- polar orthorhombic Hf0.5Zr0.5O2 (space group 29) with cation-site Na at 6.25% and compensating O vacancies on 4.69% of the O sublattice, fully relaxed, one Hf15Zr15Na2O61 SQS, uniform switching through the tetragonal P4_2/nmc structure: HSE06 on r2SCAN+rVV10 geometries (remark: not checked against measurements; the tetragonal structure is distorted; the reversed state isn't stable) energy barrier to the tetragonal phase 5.9 meV per formula unit
- polar orthorhombic ZrO2 (space group 29) with cation-site Y at 12.5% and compensating O vacancies on 3.12% of the O sublattice, ε = 0% (biaxial), (001) film, Zr28Y4O62 SQS supercell, uniform P reversal along the tetragonal-mediated path: HSE06 on r2SCAN+rVV10 geometries (remark: not checked against measurements; a more distorted form of the stress-free polar phase is lower; the tetragonal structure is distorted; the reversed state isn't stable) energy barrier to the tetragonal phase 10.4 meV per formula unit